First-principles data

* TiZrCN (space group P4mm), B substituting for C (next to 5 Ti and 1 Zr), 1 in 8: DFT-r2SCAN density of states within about 0.4 eV of the Fermi energy 0.243 states/eV per atom